First-principles data

formula & space group & system & functional & volume per atom [Å^3/atom] \\
\hline
Fe4Co3Pt & Cmmm & -1% uniaxial strain along [010] & EAM (force field) & 11.4 \\
orthorhombic Ti$_{2}$NbVSe$_{8}$ (titanium niobium vanadium selenide) & #47 & - & GGA-PBEsol & 21.6 \\
tetragonal Pb$_{2}$ZrTiO$_{6}$ (lead zirconium titanium oxide) & #87 & - & MACE-MPA-0 (machine-learned potential) & 13.6 \\
LiAg2Cd & Fm-3m & - & GGA-PBEsol & 16.9 \\